Calculated properties

Formula, Theory, Remark, Relative total energy (Pna21 phase taken as zero) [meV per atom]
alpha-cristobalite silicon dioxide, MS2, doubtful: it includes the strain energy of another functional's geometry, 1.75